DFT results

- Ge2S3Se (Pm): rVV10 cell volume per atom 21.3 Å³ per atom